r²SCAN gives C on As's site next to Te on As's site in CuAu-I ordered InGaAs2 [P-4m2] (In and Ga in alternate (001) planes (the real alloy is mostly random), charge 0, atom: Te with 2 Ga at 2.74 to 2.85 Å and 2 In at 2.84 Å, part of the defect) a ground-state partial charge on tellurium from Bader analysis of -0.55 e.